compound	symmetry	case	theory	remark	maximum zone-center phonon frequency (no LO-TO splitting) [cm⁻¹]
hexagonal Zr5MoN6	P-6m2, No. 187	-	SevenNet-l3i5 (machine-learned potential)	without LO-TO splitting	748
tetragonal BeCdPb2P4	I-4, No. 82	-	PET-OMAD-S (machine-learned potential)	without LO-TO splitting	546
SnGeSi	C2/m	-0.8% biaxial strain in the (100) plane	PET-OMAD-S (machine-learned potential)	without LO-TO splitting	439
tetragonal NiAl4Ga	P4/mmm, No. 123	keeping the NiAl4Si lattice	HSE06 hybrid DFT	without LO-TO splitting	334
Ga5AlP3Sb3	P3m1	-	DFT (PBEsol)	without LO-TO splitting	423
monoclinic CsAgO2	C2/c, No. 15	keeping the RbAgO2 lattice	r2SCAN meta-GGA	without LO-TO splitting	612
monoclinic CaSc2O4	P21/m, No. 11	-	MACE-MPA-0 (machine-learned potential)	without LO-TO splitting	588
orthorhombic AuBiOSe	Cmme, No. 67	-	HSE06 hybrid DFT	without LO-TO splitting	410
La2NiInC	P4/mmm	-	DFT (PBEsol)	without LO-TO splitting	764
cubic Ga4Sb3P	P-43m, No. 215	-3% [111] uniaxial strain	DFT (PBEsol)	without LO-TO splitting	325
tetragonal AuInTe2	P-4m2, No. 115	-	PET-OMAD-S (machine-learned potential)	without LO-TO splitting	162
tetragonal NiPtAl2	P4/mmm, No. 123	keeping the RuPtAl2 lattice	optPBE-vdW	without LO-TO splitting	297